Computed values

near-interface O_i at the Al0.25Ga0.75N(0001)/Al2O3 interface, 0.9 Å into the amorphous Al2O3 from interface 1, the Ga face, (0001), of Al0.25Ga0.75N against Al2O3, bonded to 3 Al at charge +1, bonded to 3 Al at charge -2; HSE06 hybrid DFT (remark: one site in one model; the glass itself may hold the carrier; the defect moves or rebonds away from this site; its depth differs with its charge; this method missed its lab check); Fermi level position above the Al0.25Ga0.75N VBM where the stable charge state changes between +1 and 0 0.41 eV; trap level (+1/0) below E_C of Al0.25Ga0.75N 3.30 eV; trap energy E_T − E_V for the +1/0 transition, with respect to the a-Al2O3 valence band 0.72 eV; E_CBM(a-Al2O3) − ε(+1/0) 4.72 eV
•N≡Si2Ga dangling bond with an added H, near the interface of Si3N4 on polar-face Al0.25Ga0.75N, 1.1 Å inside a-Si3N4, from interface 1, the metal face (0001) of Al0.25Ga0.75N against Si3N4; r2SCAN meta-GGA (remark: one site in one model; one charge is only metastable; the glass itself may hold the carrier; a lower structure may be missing; the carrier is trapped on other atoms nearby; the same calculation in HSE06 missed its lab check); Fermi level position above the Al0.25Ga0.75N VBM where the stable charge state changes between +1 and 0 0.42 eV
interstitial H near the interface of SiO2 on the polar faces of Al0.25Ga0.75N, 1.5 Å into a-SiO2 from interface 1, where SiO2 meets the metal-polar (0001) face of Al0.25Ga0.75N, +1 charge: 1 N neighbour(s), -1 charge: 1 Al neighbour(s); r2SCAN meta-GGA (remark: one site in one model; a metastable level in HSE06; the H stays a proton, with its electrons on the stack's own atoms; its depth differs with its charge; the same calculation in HSE06 missed its lab check); Fermi level position above the Al0.25Ga0.75N VBM where the stable charge state changes between +1 and 0 2.80 eV